tetragonal Rb3MoOCl4 (P4/mmm, No. 123) | r²SCAN+rVV10 | net magnetic moment μ 0.08 μ_B/atom
triclinic Mg2Ge3O6(OH)4 (P1, No. 1) | r2SCAN | compression modulus 148 GPa
rhombohedral LiMnVO5 (R3, No. 146) | r²SCAN+U | cell volume per atom 11.8 A^3/atom
distorted infinite-layer CaFeO2 | r²SCAN+U+rVV10 | current spin polarization P (maximized over direction) 0.0 % | maximum altermagnetic splitting ΔE_max 0.00 eV | avg. altermagnetic splitting ΔE_avg 0.000 eV | stabilization energy of the best altermagnetic state over the best non-altermagnetic state -15.1 meV per magnetic atom
tetragonal KBeVO4 (I-4, No. 82) | r2SCAN | calculated electronic band gap 3.88 eV
hexagonal RaBa2Cl6 (P-6, No. 174) | r²SCAN0 | E_form -2.99 eV per atom
cubic MgAl2Se4 (Fd-3m, No. 227) | r2SCAN | E_form -1.12 eV per atom
trigonal YC6Te (P3m1, No. 156) | r²SCAN+rVV10 | E_form -0.32 eV per atom